ωB97X-D3(BJ) gives the transition state of the gas-phase ligand exchange SiHI2CH3 + Al(CH3)3 → SiI2(CH3)2 + AlH(CH3)2 (singlet path) a forming Al–H bond length of 1.70 Å and a MBO(Al···H) for the bond being formed of 0.41.